[PBEsol ΔSCF on HSE06 geometries] Al2O3 layer on the (001) surface of germanium, O atom (bonded to 1 Ge at 1.85 Å and 2 Al at 1.89 to 1.90 Å; 1.3 Å into the amorphous Al2O3 from the interface) in a stack (remark: atoms' shifts narrowly missed their lab check; one small model of the interface): core-level O 1s binding-energy shift (relative to the mean line inside the amorphous Al2O3) = -0.33 eV, initial-state part of the O 1s shift (relative to the mean line inside the amorphous Al2O3) = 0.71 eV, final-state (screening) part of the O 1s shift (relative to the mean line inside the amorphous Al2O3) = -1.04 eV
[r2SCAN+rVV10] (2×2)-O_hcp/Ru(0001) at θ_O = 0.25, N atom (in H3N2; bonded to H and N, and to 2 Ru of the surface) of the adsorbed product of the step N2H4 → NHNH2* + H* (N2H4 dissociates at a bond to H), surface coverage 0.99 nm⁻² (remark: the product may have lower forms): bond length N-H = 1.02 Å, bond length N-N = 1.44 Å, bond length N-Ru (to the surface) = 2.08 Å, height above the adsorbate-free surface's top heavy atom = 0.5 Å
[RPBE on rescaled rev-vdW-DF2 geometries] substitutional C impurity at a lattice site 3.0 Å beneath the (100) surface of Mo, C moves off-site on relaxation (remark: the same calculation in rev-vdW-DF2 missed its lab check on pure metals): substitution energy (C taken from gaseous CH4 minus 2 H2, Mo returned to solid Mo) = 3.80 eV, segregation energy (from the like site 4.6 Å deep, negative if this site is favored) = -0.17 eV
[HSE06 on r2SCAN geometries] amorphous oxide with a metal composition of In:Ga:Zn = 1:3:2, O vacancy holding one H (charge 0; as H on metal; the missing O was bonded to 2 Ga and 1 Zn; nearest metals Ga at 1.8 Å, Ga at 1.9 Å, Zn at 2.6 Å, Ga at 3.5 Å and Zn at 3.6 Å) (remark: not checked against measurements; a learned potential made the glass; this form is never the stable one in HSE06): standard deviation of the whole ESR pattern from In, Ga and H hyperfine splittings = 50.6 mT, standard deviation of the whole ESR pattern from In, Ga and H hyperfine splittings (without the nucleus that adds most) = 35.7 mT, participation ratio of the spin (as a share of a cell of about 170 atoms) = 0.045
[PBEsol] W_4 supported on α-cristobalite SiO2(101) with Si-CH3 groups at a coverage of 4.9 nm⁻², most stable configuration found, no reaction with the surface (remark: the same calculation in r2SCAN+rVV10 missed its lab check): energy per atom relative to the bulk metal = 4.54 eV, binding energy per atom against free atoms (positive if bound) = 4.60 eV, energy to split into adsorbed clusters of 2 and 2 atoms = 6.32 eV
[LDA on r2SCAN+rVV10 geometries] Pt(111)/w-Zn0.67Mg0.33O(0001)/Pt(111) capacitor in short circuit, single-domain ordered-alloy slab with 8 cation planes, minority cations forming zigzag chains, fcc platinum strained to fit the slab, atomically abrupt interfaces (remark: not checked against measurements; a band edge may be pinned at the Fermi level): out-of-plane electric field in the film (negative if it opposes the polarization) = 3.0 MV/cm
[HISS] single Cl-for-O substitution in a low-density model of amorphous InGaZnO4 at 5.24 g/cm³, on a threefold O site with Ga (1.82, 1.89 Å) and Zn (2.03 Å) neighbors in the defect-free host, Fermi energy at the conduction band edge, with respect to ½Cl2 and ½O2 (remark: a learned potential made the glass; not checked against measurements; one site in one model): formation energy (charge +1) = 1.70 eV, formation energy (charge -1) = 1.89 eV
[HSE06] α-Si3N4, hafnium at the silicon position, substitutional on Wyckoff letter c (multiplicity 6), nitrogen coordination number 4, mean neighbour distance 1.74 Å: distance from the Hf atom to its nearest neighbour, N (charge -3) = 2.05 Å, displacement of the Hf atom from the lattice site (charge -3) = 0.33 Å, distance from the Hf atom to its nearest neighbour, N (charge -4) = 2.09 Å, displacement of the Hf atom from the lattice site (charge -4) = 0.55 Å
[r2SCAN+rVV10//rev-vdW-DF2] Langmuir–Hinshelwood step MoO(OH)Br2* + H* → MoOBr2* + H2O* on the Si-terminated (10-11) plane of hexagonal-phase MoSi2 (remark: this method puts whole depositions too far uphill): reaction energy (each species adsorbed separately) = 0.49 eV
[r2SCAN] extra H atom at an interstitial site near the amorphous HfO2/amorphous InGaZn4O7 interface, 0.7 Å from interface 2 in a-HfO2, bonded to 1 O for q = +1 and to 1 In + 1 Zn for q = -1 (remark: one site in one model; one charge is only metastable; its depth differs with its charge; the same calculation in HSE06 missed its lab check): transition level above valence band of amorphous InGaZn4O7 (+1/-1) = 2.59 eV
[transition-state theory on HSE06-D3(BJ)//r2SCAN+rVV10] OH-terminated amorphous Al2O3 (7.2 OH nm⁻²), reaction [C6H6N]* + MoCl5 → Cl* + [C6H6N]MoCl4 at a full inhibitor layer of aniline (bound by aniline + OH* → C6H6N* + H2O; 4.5 per nm²), 1.11 nm² supercell, gas pressure 10 Pa (remark: not checked against measurements; a higher saddle may lie on the way; from a constrained structure, not a true saddle; its electronic state is in doubt; one patch of a glass that a learned potential made; the constraint may raise the top; the slab has a lower form; with estimated vibrations): log10 of the net rate per site in s⁻¹, ignoring competing reactions (250 °C) = -19.7, log10 of the net rate per site in s⁻¹, ignoring competing reactions (400 °C) = -15.9, log10 of the net rate per site in s⁻¹, ignoring competing reactions (550 °C) = -13.4
[r2SCAN] Ta at the Σ11 (113)[1-10] symmetric tilt grain boundary of fcc Rh, one solute per 0.84 nm² of boundary area (remark: not checked against measurements): free-surface segregation energy from a substitutional site in bulk Rh (negative if bound) (solute at its most stable site on either fracture surface) = -0.07 eV
[optB88-vdW on rev-vdW-DF2 geometries] clean Ta(110) single-crystal surface, ordered monolayer of the thiol C10H5F17S (R-SH → RS* + ½ H2, R = 1H,1H,2H,2H-perfluorodecyl), surface density 3.26 molecules per nm², 1 in each cell (remark: not checked against measurements): reaction energy per molecule (from the uncoated surface and the gas, negative if favourable) = -3.95 eV
[PBE0-D3(BJ)/SMD//B3LYP-D4] aqueous cleavage of the Si-Sb bond of SiH2(OH)-SbH2 (a cluster model of antimony-doped silicon) by HF, associative pathway, 3 additional explicit waters, etchant concentration 1 mol/L (remark: this method missed its lab check): Gibbs energy of the reactant complex relative to the separated reactants (25 °C) = 16.8 kJ/mol, Gibbs energy of the first transition state relative to the separated reactants (Si-F forms and 2 H transfers, 25 °C) = 55.5 kJ/mol, Gibbs energy of the first intermediate relative to the separated reactants (adduct, 25 °C) = 47.2 kJ/mol, Gibbs energy of the second intermediate relative to the separated reactants (with the bond broken and a new group on the center, 25 °C) = 34.6 kJ/mol, Gibbs energy of the product complex relative to the separated reactants (25 °C) = -55.8 kJ/mol
[r2SCAN + T-matrix and Boltzmann transport] indium nitride (InN), antimony at the indium position, charge state +2, free-carrier scattering neglected, defect concentration 1 × 10²⁰ cm⁻³, directionally averaged (remark: this method missed its lab check on dopants that give free carriers; the defect's scattering is probably a little low): lattice thermal conductivity at 300 K (with only the defect's force-constant change) = 77.8 W/(m K)
[r2SCAN-D4//ωB97X-D3(BJ)] gaseous MoCp(allyl)(CO)2, name: (allyl)dicarbonyl(cyclopentadienyl)molybdenum (remark: not checked against measurements): vertical ionization energy = 7.12 eV, adiabatic ionization energy = 6.87 eV, adiabatic electron affinity (the anion is rearranged) = 0.42 eV, anion vertical detachment energy (the anion is rearranged) = 2.37 eV